{"formula": "LiCd₂La₃Pd₃", "sg": "Amm2", "xc": "DFT-r2SCAN", "remark": "doubtful: it includes the strain energy of another functional's geometry", "mixing energy relative to LiLaPd and CdLaPd in the P-62m structure [meV/atom]": 2.506}